ωB97M-V/C-PCM//B3LYP-D4 gives the aqueous cleavage of the Y-O bond of Y(OH)2(H2O)-OSi(OH)3 (a cluster model of a silicate of Y) by H2O2 (keeping its O-O bond) (3 further explicit waters, etchant at 1 mol/L, a path on which the metal first binds the new group) (remark: this method missed its lab check; includes the metal's uptake of water; the metal may hold too few waters; forms with a further bridge, which can be much lower, were left out) a Gibbs energy of activation for TS1 measured from the separated reactants (Y-O formation and H transfer, 25 °C) of -72.3 kJ/mol, a G(intermediate) − G(separated reactants) at 25 °C (bond intact, new non-aqua ligand on the metal) of -102.9 kJ/mol, a G(TS2) − G(separated reactants) for the Y–O bond-breaking step at 25 °C of -64.0 kJ/mol and a ΔG of the product complex vs. separated reactants (25 °C) of -66.1 kJ/mol.